Calculated properties

r2SCAN run on surface V_Ta on Ta2Si(101) (CuAl2 prototype, Si/Ta termination), ideal cut, lowest-energy termination (remark: not checked against measurements; uses lower magnetic states in which it wasn't relaxed; this ideal face wouldn't be stable in equilibrium) finished: Vineyard attempt frequency (along [-1-11]) = 8.0 THz, magnitude of the saddle's imaginary frequency (along [-1-11]) = 0.5 THz
ωB97M-V//r2SCAN+rVV10 run on aminated monoclinic HfO2(001), with 3.8 bridging NH2 and 3.8 bridging OH per nm², reaction N-H* + HfCl4 → N-HfCl3* + HCl (first ligand exchange), 1.06 nm² cell (remark: not checked against measurements) finished: adsorption energy before reaction (negative if bound) = -2.60 eV, reaction energy (from the separated reactants to the separated products, at the best site found) = -1.18 eV